Relaxed structures from a DFT study of the reaction O-H* + Cu(dmap)2 → O-Cu(dmap)* + Hdmap (first ligand exchange; dmap = 1-dimethylamino-2-propoxo) on hydroxylated α-Al2O3(0001), with 15.3 bridging OH per nm²

They can include metastable forms and reference structures, such as a clean host or a free molecule. Learned potentials proposed many of the starting structures, and made any amorphous part.

A slab (Al49C5CuH32NO85, net moment 1 μB), relaxed in r2SCAN+rVV10 with the first 35 atoms held:
173
Lattice="12.5758 0 0 -6.2879 10.891 0 0 0 25" pbc="T T F"
Al 0.001 0 6
Al 8.085 1.556 6
Al 3.594 3.112 6
Al -0.897 4.668 6
Al 7.187 6.224 6
Al 2.696 7.78 6
Al -1.796 9.335 6
O 11.002 0.59 6.137
O 1.299 1.069 6.137
O 3.871 1.453 6.137
O 6.511 2.146 6.137
O 9.383 2.625 6.137
O -0.621 3.009 6.137
O 2.019 3.702 6.137
O 4.892 4.181 6.137
O 7.464 4.565 6.137
O -2.472 5.258 6.137
O 0.401 5.737 6.137
O 2.972 6.121 6.137
O 5.612 6.814 6.137
O -4.091 7.293 6.137
O -1.519 7.677 6.137
O 1.121 8.369 6.137
O 3.994 8.848 6.137
O 6.565 9.233 6.137
O -3.37 9.925 6.137
O -0.498 10.404 6.137
O 2.074 10.789 6.137
Al 5.391 1.038 7.002
Al 0.899 2.594 7.002
Al 8.984 4.149 7.002
Al 4.492 5.705 7.002
Al 0.001 7.261 7.002
Al -4.491 8.817 7.002
Al 3.594 10.373 7.002
Al 2.695 0.52 7.28
Al 10.781 2.075 7.282
Al 6.288 3.63 7.281
Al 1.797 5.187 7.283
Al -2.693 6.741 7.279
Al 5.389 8.3 7.281
Al 0.9 9.854 7.279
O 4.277 0.064 8.279
O 6.789 0.56 8.279
O 9.598 0.935 8.28
O -0.215 1.622 8.281
O 2.297 2.116 8.279
O 5.104 2.489 8.281
O 7.867 3.178 8.284
O 10.381 3.671 8.279
O 0.615 4.043 8.279
O 3.377 4.732 8.28
O 5.889 5.225 8.28
O 8.696 5.598 8.279
O -1.115 6.288 8.279
O 1.401 6.782 8.28
O 4.206 7.154 8.28
O 6.971 7.845 8.279
O -3.09 8.335 8.275
O -0.283 8.711 8.273
O 2.48 9.404 8.276
O 4.995 9.896 8.277
O -4.772 10.268 8.277
Al -0.895 4.667 9.15
Al 7.184 6.223 9.144
Al -1.789 9.329 9.137
Al 0.004 0.002 9.154
Al 8.088 1.554 9.155
Al 3.588 3.114 9.152
Al 2.695 7.786 9.156
Al 5.388 1.036 9.609
Al 0.898 2.6 9.62
Al 8.977 4.147 9.611
Al 4.484 5.705 9.61
Al 0.012 7.252 9.614
Al -4.492 8.817 9.604
Al 3.597 10.373 9.613
O 8.367 0.127 10.464
O 11.189 0.48 10.469
O 1.116 0.962 10.468
O 3.864 1.667 10.459
O 6.693 2.031 10.469
O 9.19 2.522 10.473
O -0.627 3.225 10.469
O 2.193 3.592 10.486
O 4.698 4.075 10.472
O 7.454 4.791 10.474
O -2.297 5.139 10.466
O 0.203 5.623 10.465
O 2.973 6.323 10.473
O 5.798 6.705 10.468
O 8.31 7.185 10.456
O -1.507 7.892 10.47
O 1.304 8.269 10.455
O 3.806 8.74 10.456
O 6.57 9.464 10.454
O -3.179 9.802 10.457
O -0.675 10.292 10.464
Al 2.698 0.498 11.383
Al 10.775 2.066 11.392
Al 6.276 3.628 11.373
Al -2.688 6.73 11.385
Al 5.397 8.331 11.383
Al 0.926 9.857 11.365
Al 1.779 5.22 11.471
Al -0.013 0.03 11.734
Al 8.058 1.584 11.736
Al 3.546 3.098 11.714
Al -0.925 4.663 11.712
Al 7.181 6.263 11.703
Al 2.713 7.725 11.727
Al -1.813 9.335 11.693
O 5.111 2.659 12.55
O 6.949 0.433 12.608
H 4.832 0.589 12.619
O 9.597 1.105 12.575
O -0.421 1.548 12.635
O 2.441 1.96 12.608
O 7.634 3.121 12.629
O 10.518 3.548 12.61
O 0.598 4.225 12.612
O 5.987 5.172 12.62
O 8.697 5.765 12.576
O -1.322 6.189 12.624
H -0.529 6.746 12.581
O 1.571 6.681 12.62
O 4.276 7.431 12.613
O 6.794 7.784 12.602
O -2.92 8.211 12.608
H 7.541 8.404 12.629
O 2.287 9.28 12.605
O 5.129 9.806 12.586
O -4.759 10.413 12.557
O -2.202 10.856 12.611
H 0.324 2.171 12.672
H 8.392 3.731 12.656
O 3.149 4.576 12.671
H 3.962 5.086 12.724
O -0.275 8.932 12.654
H 3.052 9.877 12.699
H 4.707 6.589 12.79
H 2.824 1.689 13.446
H -1.65 3.268 13.433
H 6.378 4.877 13.448
H -2.504 7.949 13.434
H 5.406 9.427 13.423
H 7.258 0.143 13.474
H 9.771 1.356 13.481
H 5.309 2.818 13.471
H 0.732 4.668 13.453
H 8.848 6.075 13.469
H -0.363 9.484 13.452
H -4.582 10.638 13.47
Cu 1.043 7.853 13.983
H 2.314 5.143 14.777
H 3.767 7.044 14.878
O 0.392 9.19 15.126
H 0.709 5.208 15.558
C 1.753 5.518 15.635
N 1.818 6.982 15.647
C 3.221 7.414 15.744
H 3.273 8.502 15.734
C 0.751 9.041 16.462
H 2.171 5.104 16.562
H 0.029 7.042 16.708
H 3.672 7.036 16.672
C 0.993 7.557 16.733
H 1.684 9.595 16.682
H -1.269 9.045 17.214
H -0.506 10.638 17.154
C -0.334 9.586 17.38
H 1.467 7.374 17.709
H -0.054 9.498 18.433

A slab (Al49C5CuH32NO85, net moment 1 μB), relaxed in r2SCAN+rVV10 with the first 35 atoms held:
173
Lattice="12.5758 0 0 -6.2879 10.891 0 0 0 25" pbc="T T F"
Al 0.001 0 6
Al 8.085 1.556 6
Al 3.594 3.112 6
Al -0.897 4.668 6
Al 7.187 6.224 6
Al 2.696 7.78 6
Al -1.796 9.335 6
O 11.002 0.59 6.137
O 1.299 1.069 6.137
O 3.871 1.453 6.137
O 6.511 2.146 6.137
O 9.383 2.625 6.137
O -0.621 3.009 6.137
O 2.019 3.702 6.137
O 4.892 4.181 6.137
O 7.464 4.565 6.137
O -2.472 5.258 6.137
O 0.401 5.737 6.137
O 2.972 6.121 6.137
O 5.612 6.814 6.137
O -4.091 7.293 6.137
O -1.519 7.677 6.137
O 1.121 8.369 6.137
O 3.994 8.848 6.137
O 6.565 9.233 6.137
O -3.37 9.925 6.137
O -0.498 10.404 6.137
O 2.074 10.789 6.137
Al 5.391 1.038 7.002
Al 0.899 2.594 7.002
Al 8.984 4.149 7.002
Al 4.492 5.705 7.002
Al 0.001 7.261 7.002
Al -4.491 8.817 7.002
Al 3.594 10.373 7.002
Al 2.695 0.52 7.28
Al 10.781 2.075 7.282
Al 6.288 3.63 7.281
Al 1.797 5.187 7.283
Al -2.693 6.741 7.279
Al 5.389 8.3 7.281
Al 0.9 9.854 7.279
O 4.277 0.064 8.279
O 6.789 0.56 8.28
O 9.599 0.935 8.28
O -0.215 1.622 8.281
O 2.297 2.116 8.279
O 5.105 2.489 8.281
O 7.867 3.178 8.285
O 10.381 3.67 8.279
O 0.615 4.043 8.279
O 3.377 4.731 8.28
O 5.889 5.225 8.28
O 8.696 5.598 8.279
O -1.115 6.288 8.279
O 1.401 6.782 8.28
O 4.206 7.154 8.28
O 6.971 7.845 8.279
O -3.09 8.335 8.275
O -0.283 8.711 8.272
O 2.48 9.404 8.276
O 4.995 9.896 8.277
O -4.772 10.268 8.277
Al 7.184 6.223 9.144
Al -1.789 9.329 9.137
Al 0.004 0.002 9.154
Al 8.088 1.553 9.156
Al 3.588 3.113 9.152
Al -0.895 4.667 9.15
Al 2.694 7.786 9.155
Al 5.388 1.036 9.608
Al 0.898 2.599 9.62
Al 8.977 4.146 9.612
Al 4.485 5.705 9.61
Al 0.011 7.252 9.614
Al -4.493 8.817 9.604
Al 3.597 10.373 9.612
O 8.367 0.126 10.464
O 11.189 0.48 10.469
O 1.116 0.962 10.468
O 3.865 1.667 10.459
O 6.692 2.031 10.47
O 9.19 2.522 10.474
O -0.627 3.225 10.469
O 2.193 3.593 10.486
O 4.698 4.075 10.472
O 7.454 4.791 10.474
O -2.297 5.14 10.467
O 0.203 5.622 10.465
O 2.973 6.322 10.472
O 5.797 6.705 10.468
O 8.31 7.185 10.456
O -1.507 7.892 10.47
O 1.304 8.269 10.453
O 3.807 8.738 10.455
O 6.57 9.463 10.454
O -3.179 9.802 10.457
O -0.676 10.291 10.463
Al 2.697 0.498 11.383
Al 10.775 2.065 11.393
Al 6.276 3.627 11.374
Al -2.687 6.73 11.385
Al 5.397 8.331 11.383
Al 0.926 9.857 11.363
Al 1.778 5.218 11.47
Al -0.013 0.029 11.734
Al 8.057 1.583 11.739
Al 3.546 3.098 11.714
Al -0.927 4.664 11.713
Al 7.181 6.263 11.703
Al 2.714 7.722 11.724
Al -1.812 9.335 11.693
O 6.951 0.43 12.609
H 4.831 0.589 12.621
O 9.597 1.104 12.574
O -0.42 1.548 12.635
O 2.441 1.96 12.608
O 5.111 2.66 12.552
O 7.634 3.121 12.629
O 10.518 3.548 12.61
O 0.598 4.226 12.612
O 5.989 5.172 12.621
O 8.698 5.766 12.576
O -1.32 6.189 12.626
H -0.524 6.744 12.585
O 1.57 6.682 12.62
O 4.275 7.431 12.614
O 6.793 7.784 12.602
O -2.92 8.211 12.608
H 7.54 8.404 12.63
O 2.288 9.277 12.601
O 5.128 9.806 12.587
O -4.759 10.413 12.557
O -2.203 10.857 12.611
H 0.325 2.17 12.672
H 8.393 3.73 12.656
O 3.148 4.576 12.672
H 3.957 5.091 12.723
O -0.277 8.933 12.655
H 3.052 9.872 12.702
H 4.708 6.592 12.798
H 2.826 1.688 13.444
H -1.651 3.266 13.433
H 6.383 4.875 13.447
H -2.5 7.946 13.431
H 5.407 9.425 13.422
H 7.251 0.141 13.478
H 9.771 1.339 13.484
H 5.302 2.832 13.472
H 0.732 4.669 13.452
H 8.846 6.076 13.47
H -0.364 9.484 13.453
H -4.582 10.64 13.469
Cu 1.077 7.876 13.98
H 2.285 5.136 14.794
H 3.766 7.002 14.929
O 0.471 9.246 15.113
H 0.661 5.231 15.534
C 1.709 5.521 15.637
N 1.8 6.984 15.652
C 3.208 7.39 15.779
H 3.281 8.476 15.761
C 0.768 9.066 16.459
H 2.096 5.1 16.575
H 3.631 7.011 16.719
H -0.016 7.084 16.661
C 0.962 7.572 16.719
H 1.707 9.59 16.726
H -1.282 9.127 17.11
H -0.458 10.689 17.15
C -0.337 9.623 17.343
H 1.4 7.366 17.707
H -0.115 9.486 18.405

A slab (Al49C5CuH32NO85, net moment 1 μB), relaxed in r2SCAN+rVV10 with the first 35 atoms held:
173
Lattice="12.5758 0 0 -6.2879 10.891 0 0 0 25" pbc="T T F"
Al 0.001 0 6
Al 8.085 1.556 6
Al 3.594 3.112 6
Al -0.897 4.668 6
Al 7.187 6.224 6
Al 2.696 7.78 6
Al -1.796 9.335 6
O 11.002 0.59 6.137
O 1.299 1.069 6.137
O 3.871 1.453 6.137
O 6.511 2.146 6.137
O 9.383 2.625 6.137
O -0.621 3.009 6.137
O 2.019 3.702 6.137
O 4.892 4.181 6.137
O 7.464 4.565 6.137
O -2.472 5.258 6.137
O 0.401 5.737 6.137
O 2.972 6.121 6.137
O 5.612 6.814 6.137
O -4.091 7.293 6.137
O -1.519 7.677 6.137
O 1.121 8.369 6.137
O 3.994 8.848 6.137
O 6.565 9.233 6.137
O -3.37 9.925 6.137
O -0.498 10.404 6.137
O 2.074 10.788 6.137
Al 5.39 1.038 7.002
Al 0.899 2.594 7.002
Al 8.984 4.149 7.002
Al 4.492 5.705 7.002
Al 0.001 7.261 7.002
Al -4.49 8.817 7.002
Al 3.594 10.373 7.002
Al 2.696 0.518 7.278
Al 10.78 2.076 7.282
Al 6.291 3.632 7.28
Al 1.795 5.188 7.281
Al -2.693 6.741 7.283
Al 5.39 8.298 7.282
Al 0.9 9.854 7.28
O 4.277 0.064 8.279
O 6.79 0.561 8.28
O 9.599 0.933 8.279
O -0.214 1.619 8.281
O 2.298 2.113 8.272
O 5.108 2.489 8.275
O 7.867 3.178 8.281
O 10.381 3.671 8.279
O 0.614 4.044 8.281
O 3.377 4.735 8.276
O 5.89 5.228 8.279
O 8.699 5.6 8.282
O -1.117 6.29 8.28
O 1.4 6.783 8.277
O 4.208 7.156 8.282
O 6.97 7.845 8.283
O -3.092 8.338 8.279
O -0.283 8.713 8.277
O 2.481 9.401 8.281
O 4.993 9.893 8.28
O -4.773 10.268 8.28
Al 3.594 3.112 9.127
Al -1.794 9.334 9.15
Al 8.088 1.558 9.151
Al -0.903 4.668 9.169
Al 7.188 6.221 9.155
Al 2.694 7.777 9.153
Al -6.285 10.889 9.15
Al 5.396 1.035 9.608
Al 0.897 2.597 9.61
Al 8.984 4.156 9.617
Al 4.488 5.709 9.615
Al -0.003 7.266 9.609
Al -4.492 8.813 9.612
Al 3.591 10.372 9.612
O 8.362 0.123 10.464
O 11.187 0.478 10.47
O 1.118 0.97 10.47
O 3.87 1.666 10.451
O 6.69 2.036 10.475
O 9.194 2.52 10.463
O -0.62 3.226 10.46
O 2.218 3.585 10.456
O 4.714 4.074 10.46
O 7.462 4.789 10.472
O -2.282 5.134 10.481
O 0.205 5.636 10.452
O 2.967 6.34 10.469
O 5.797 6.703 10.472
O 8.301 7.184 10.469
O -1.52 7.9 10.464
O 1.308 8.264 10.462
O 3.813 8.744 10.471
O 6.57 9.46 10.468
O -3.187 9.811 10.468
O -0.683 10.298 10.464
Al 2.698 0.51 11.381
Al 10.775 2.081 11.372
Al 6.296 3.632 11.411
Al 1.754 5.184 11.379
Al -2.684 6.724 11.387
Al 5.398 8.299 11.391
Al 0.901 9.851 11.388
Al 12.557 0.029 11.722
Al 8.061 1.578 11.721
Al 3.605 3.107 11.661
Al 7.166 6.242 11.728
Al 2.684 7.802 11.724
Al -1.819 9.35 11.718
Al -0.855 4.675 11.776
O 6.937 0.444 12.607
H 4.83 0.596 12.648
O 9.604 1.104 12.57
O -0.418 1.56 12.618
O 2.49 2.013 12.639
H 0.3 2.219 12.594
O 5.107 2.672 12.579
O 7.672 3.099 12.631
O -2.034 3.555 12.619
O 0.67 4.258 12.608
O 3.172 4.634 12.601
O 6.03 5.118 12.614
O 8.704 5.765 12.578
O -1.321 6.216 12.632
O 1.531 6.697 12.567
H -0.564 6.827 12.647
O 4.219 7.319 12.578
O 6.771 7.769 12.632
O -2.945 8.221 12.609
O -0.281 8.887 12.577
O 2.277 9.324 12.63
O 5.154 9.784 12.62
O -4.764 10.455 12.576
O -2.216 10.878 12.62
H 8.421 3.718 12.652
H 3.914 5.251 12.75
H 7.532 8.374 12.651
H 3.023 9.947 12.653
H 7.325 0.173 13.442
H 2.98 1.734 13.424
H -1.621 3.23 13.422
H -2.539 7.932 13.429
H 5.57 9.483 13.431
H 9.74 1.402 13.469
H 5.11 2.938 13.503
H 6.387 4.826 13.456
H 8.859 6.046 13.478
H 1.712 6.442 13.472
H 4.374 7.592 13.482
H -0.135 9.195 13.471
H -4.588 10.746 13.47
Cu 1.891 3.923 13.998
H -0.96 4.743 14.828
H -0.486 2.287 14.897
O 3.318 3.368 15.092
H 0.149 5.833 15.646
N 0.737 3.82 15.666
C -0.311 4.846 15.696
H 0.93 1.731 15.774
C 0.14 2.481 15.767
C 3 3.226 16.438
H -0.901 4.77 16.62
H 2.802 2.164 16.69
H -0.45 2.393 16.689
C 1.737 4.036 16.738
H 1.998 5.098 16.718
H 5.041 3.107 17.103
H 4.371 4.743 17.11
C 4.149 3.694 17.321
H 1.302 3.799 17.721
H 3.917 3.587 18.385

A slab (Al49C5CuH32NO85, net moment 1 μB), relaxed in r2SCAN+rVV10 with the first 35 atoms held:
173
Lattice="12.5758 0 0 -6.2879 10.891 0 0 0 25" pbc="T T F"
Al 0.001 0 6
Al 8.085 1.556 6
Al 3.594 3.112 6
Al -0.897 4.668 6
Al 7.187 6.224 6
Al 2.696 7.78 6
Al -1.796 9.335 6
O 11.002 0.59 6.137
O 1.299 1.069 6.137
O 3.871 1.453 6.137
O 6.511 2.146 6.137
O 9.383 2.625 6.137
O -0.621 3.009 6.137
O 2.019 3.702 6.137
O 4.892 4.181 6.137
O 7.464 4.565 6.137
O -2.472 5.258 6.137
O 0.401 5.737 6.137
O 2.972 6.121 6.137
O 5.612 6.814 6.137
O -4.091 7.293 6.137
O -1.519 7.677 6.137
O 1.121 8.369 6.137
O 3.994 8.848 6.137
O 6.565 9.233 6.137
O -3.37 9.925 6.137
O -0.498 10.404 6.137
O 2.074 10.789 6.137
Al 5.391 1.038 7.002
Al 0.899 2.594 7.002
Al 8.984 4.149 7.002
Al 4.492 5.705 7.002
Al 0.001 7.261 7.002
Al -4.49 8.817 7.002
Al 3.594 10.373 7.002
Al 2.697 0.52 7.28
Al 10.779 2.076 7.28
Al 6.287 3.631 7.283
Al 1.797 5.186 7.281
Al -2.695 6.741 7.282
Al 5.392 8.297 7.279
Al 0.899 9.856 7.281
O 4.278 0.065 8.287
O 6.788 0.558 8.283
O 9.597 0.934 8.279
O -0.216 1.622 8.281
O 2.297 2.112 8.276
O 5.103 2.482 8.278
O 7.866 3.176 8.284
O 10.381 3.669 8.279
O 0.608 4.049 8.281
O 3.373 4.734 8.276
O 5.891 5.226 8.271
O 8.699 5.598 8.281
O -1.113 6.291 8.288
O 1.395 6.786 8.28
O 4.208 7.157 8.269
O 6.977 7.847 8.275
O -3.086 8.339 8.279
O -0.28 8.714 8.286
O 2.476 9.401 8.28
O 4.995 9.899 8.274
O -4.769 10.27 8.278
Al 0.006 0 9.148
Al 2.702 7.778 9.141
Al 8.083 1.558 9.154
Al 3.592 3.11 9.154
Al -0.905 4.665 9.158
Al 7.184 6.221 9.153
Al -1.792 9.335 9.151
Al 5.385 1.044 9.622
Al 0.892 2.592 9.605
Al 8.971 4.15 9.62
Al 4.492 5.697 9.61
Al 0.004 7.265 9.613
Al -4.485 8.815 9.604
Al 3.595 10.381 9.603
O 2.186 3.584 10.449
O 4.703 4.058 10.434
O 2.961 6.36 10.444
O 5.805 6.715 10.436
O 3.823 8.752 10.442
O 8.366 0.125 10.461
O 11.186 0.477 10.469
O 1.106 0.965 10.471
O 3.864 1.676 10.483
O 6.685 2.033 10.485
O 9.198 2.521 10.468
O -0.618 3.229 10.473
O 7.453 4.786 10.472
O -2.281 5.138 10.468
O 0.217 5.653 10.496
O 8.306 7.183 10.455
O -1.512 7.9 10.481
O 1.308 8.254 10.494
O 6.574 9.459 10.45
O -3.179 9.816 10.466
O -0.674 10.295 10.486
Al 2.691 0.524 11.382
Al 10.781 2.073 11.391
Al 6.266 3.636 11.436
Al 1.806 5.186 11.38
Al -2.711 6.73 11.378
Al 5.424 8.298 11.37
Al 0.929 9.855 11.377
Al 8.058 1.588 11.724
Al 3.574 3.178 11.726
Al -0.905 4.683 11.74
Al 7.17 6.228 11.732
Al 2.766 7.809 11.7
Al -1.814 9.361 11.718
Al 6.253 10.878 11.721
O 3.141 4.684 12.513
O 6.014 5.139 12.542
H 4.533 6.404 12.463
O 6.95 0.418 12.615
O 9.601 1.103 12.576
O -0.434 1.497 12.65
O 2.386 2.039 12.617
O 5.074 2.686 12.626
O 7.646 3.085 12.634
O -2.02 3.545 12.624
O 8.711 5.754 12.552
O -1.365 6.209 12.634
H -0.74 6.942 12.638
O 4.293 7.344 12.562
O 6.808 7.776 12.6
O -2.951 8.236 12.596
H 7.58 8.365 12.603
O -0.267 8.843 12.634
O 2.315 9.323 12.605
O 5.126 9.751 12.584
H 3.059 9.95 12.634
O -4.764 10.444 12.554
O -2.221 10.886 12.634
H 4.796 0.638 12.671
H 0.406 1.973 12.658
H 8.359 3.74 12.686
O 0.613 4.371 12.659
O 1.729 6.703 12.751
H 1.066 3.556 12.893
H 0.936 7.186 13.011
H 7.378 0.174 13.439
H -1.602 3.283 13.448
H 5.441 9.377 13.41
H 9.75 1.411 13.469
H 2.782 1.775 13.453
H 5.172 3.079 13.501
H 5.65 5.076 13.452
H 8.868 5.933 13.478
H -2.631 7.954 13.455
H -0.192 9.305 13.473
H -4.585 10.624 13.476
Cu 2.994 5.665 14.047
O 4.597 4.931 14.827
H 2.463 8.536 14.814
H 6.69 6.603 14.975
H 4.572 7.646 15.312
H 1.005 7.719 15.398
C 2.049 7.941 15.628
H 7.084 5.054 15.749
N 2.788 6.678 15.746
C 5.026 5.645 15.95
C 6.511 5.977 15.854
C 4.213 6.939 16.066
H 1.129 5.62 16.468
H 2.091 8.501 16.571
H 6.861 6.505 16.746
H 2.697 4.88 16.834
C 2.158 5.822 16.763
H 4.868 5.047 16.867
H 4.298 7.396 17.063
H 2.162 6.32 17.741

A slab (Al49C5CuH32NO85, net moment 1 μB), relaxed in r2SCAN+rVV10 with the first 35 atoms held:
173
Lattice="12.5758 0 0 -6.2879 10.891 0 0 0 25" pbc="T T F"
Al 0.001 0 6
Al 8.085 1.556 6
Al 3.594 3.112 6
Al -0.897 4.668 6
Al 7.187 6.224 6
Al 2.696 7.78 6
Al -1.796 9.335 6
O 11.002 0.59 6.137
O 1.299 1.069 6.137
O 3.871 1.453 6.137
O 6.511 2.146 6.137
O 9.383 2.625 6.137
O -0.621 3.009 6.137
O 2.019 3.702 6.137
O 4.892 4.181 6.137
O 7.464 4.565 6.137
O -2.472 5.258 6.137
O 0.401 5.737 6.137
O 2.972 6.121 6.137
O 5.612 6.814 6.137
O -4.091 7.293 6.137
O -1.519 7.677 6.137
O 1.121 8.369 6.137
O 3.994 8.848 6.137
O 6.565 9.233 6.137
O -3.37 9.925 6.137
O -0.498 10.404 6.137
O 2.074 10.789 6.137
Al 5.391 1.038 7.002
Al 0.899 2.594 7.002
Al 8.984 4.149 7.002
Al 4.492 5.705 7.002
Al 0.001 7.261 7.002
Al -4.49 8.817 7.002
Al 3.594 10.373 7.002
Al 2.695 0.519 7.281
Al 10.781 2.073 7.281
Al 6.289 3.631 7.28
Al 1.798 5.189 7.28
Al -2.696 6.743 7.278
Al 5.389 8.299 7.285
Al 0.903 9.854 7.28
O 4.278 0.067 8.284
O 6.789 0.558 8.281
O 9.602 0.933 8.276
O -0.213 1.623 8.285
O 2.299 2.117 8.28
O 5.107 2.49 8.281
O 7.868 3.173 8.28
O 10.382 3.669 8.278
O 0.614 4.047 8.281
O 3.375 4.731 8.277
O 5.888 5.224 8.276
O 8.698 5.598 8.275
O -1.117 6.291 8.278
O 1.398 6.783 8.279
O 4.207 7.154 8.283
O 6.972 7.847 8.277
O -3.09 8.339 8.277
O -0.286 8.713 8.278
O 2.48 9.4 8.279
O 4.996 9.897 8.278
O -4.772 10.271 8.281
Al 8.093 1.551 9.149
Al 3.594 3.117 9.141
Al -0.901 4.668 9.143
Al 7.183 6.221 9.144
Al -1.798 9.332 9.146
Al 2.696 7.781 9.171
Al -6.284 10.889 9.161
Al 5.391 1.032 9.611
Al 0.896 2.594 9.614
Al 8.973 4.145 9.608
Al 4.495 5.718 9.62
Al 0.003 7.269 9.601
Al -4.501 8.824 9.613
Al 3.605 10.367 9.613
O 8.309 7.187 10.448
O 8.369 0.125 10.456
O 11.192 0.484 10.468
O 1.122 0.971 10.473
O 3.873 1.677 10.465
O 6.687 2.029 10.472
O 9.196 2.518 10.463
O -0.617 3.238 10.476
O 2.192 3.596 10.481
O 4.696 4.085 10.474
O 7.458 4.784 10.458
O -2.293 5.144 10.459
O 0.195 5.642 10.466
O 2.968 6.326 10.46
O 5.815 6.701 10.465
O -1.515 7.893 10.474
O 1.308 8.252 10.464
O 3.815 8.742 10.459
O 6.57 9.46 10.474
O -3.178 9.816 10.465
O -0.672 10.287 10.473
Al 2.702 0.517 11.391
Al 10.779 2.068 11.391
Al 6.282 3.622 11.386
Al 1.772 5.217 11.369
Al -2.713 6.734 11.37
Al 0.939 9.839 11.358
Al 5.386 8.286 11.455
Al -0.011 0.018 11.734
Al 8.055 1.575 11.722
Al 3.592 3.122 11.699
Al -0.938 4.684 11.709
Al 7.185 6.266 11.7
Al -1.807 9.352 11.71
Al 2.79 7.767 11.769
O 8.701 5.755 12.543
O 6.934 0.415 12.597
O 9.594 1.104 12.571
O -0.42 1.548 12.633
O 2.477 2.004 12.635
O 5.108 2.717 12.605
O 7.662 3.104 12.614
O 10.523 3.553 12.607
H 8.426 3.706 12.628
O 3.131 4.646 12.629
O 6.087 5.138 12.624
O -1.391 6.186 12.649
O 1.593 6.682 12.627
H 0.817 7.259 12.616
O 4.277 7.393 12.608
O 6.819 7.779 12.626
O -2.952 8.232 12.581
H 7.571 8.394 12.627
O -0.267 8.81 12.603
O 2.273 9.315 12.611
O 5.137 9.812 12.599
H 3.033 9.922 12.644
O -4.749 10.452 12.577
O -2.189 10.869 12.63
H 4.849 0.598 12.661
H 0.332 2.16 12.683
O 0.58 4.3 12.651
H -0.792 6.935 12.726
H 7.342 0.156 13.427
H 2.931 1.692 13.423
H -1.64 3.276 13.428
H 2.645 4.334 13.398
H 6.482 4.746 13.419
H 0.602 4.888 13.412
H 5.393 9.45 13.448
H 9.759 1.372 13.475
H 5.168 3.098 13.499
H 8.879 5.97 13.457
H -2.674 7.989 13.465
H -0.134 9.208 13.466
H -4.609 10.724 13.483
Cu 4.56 5.945 13.736
H 3.533 8.717 14.741
O 4.988 4.441 14.846
H 1.924 6.978 14.953
H 5.185 8.477 15.352
N 3.93 6.815 15.509
C 4.13 8.265 15.533
H 2.357 5.433 15.703
C 2.513 6.511 15.74
C 4.837 4.636 16.214
H 5.805 6.542 16.357
C 4.797 6.138 16.494
H 3.843 8.68 16.509
H 3.888 4.189 16.572
H 6.927 4.408 16.678
H 2.194 6.879 16.726
H 5.99 2.914 16.786
C 5.97 3.984 16.994
H 4.466 6.364 17.52
H 5.857 4.127 18.072
